Computed values

With HSE06, we obtain for AgPS (space group Pnma, #62) (under biaxial strain of -1.2% in the (001) plane) a calculated minimum direct energy gap of 1.065 eV, an E_strain of 1.570 meV/atom and an average in-plane stress (tensile positive) of -1.018 GPa.